Computed values

| Formula | Space group | Functional | Interband ε2 (0.5 eV) | Interband ε2 (0.75 eV) | Interband ε2 (1 eV) | Interband ε2 (1.25 eV) | Interband ε2 (1.5 eV) | Interband ε2 (2 eV) |
|---|---|---|---|---|---|---|---|---|
| Sr4ZnSi3 | Pmm2 | r2SCAN | 17 | 14 | 17 | 12 | 14 | 10 |
| CaZrPd₂ | #123 | r2SCAN | 28 | 32 | 37 | 26 | 17 | 10 |